crystal, case, functional, remark, A_iso(¹³⁹La) [MHz], anisotropic ¹³⁹La hyperfine coupling constant b (A∥ = a + 2b) [MHz]
A-La2O3, "substitutional Sb on the La site (Sb_La), charge +1, spin 1/2, about C3v symmetry, nucleus: La with 7 O at 2.40 to 2.75 Å, 5.65 Å from the atom with the most spin, mean of 3 alike", HSE06 hybrid DFT, this charge is never the stable one; the isotropic part lacks core polarization, 9.46, 1.44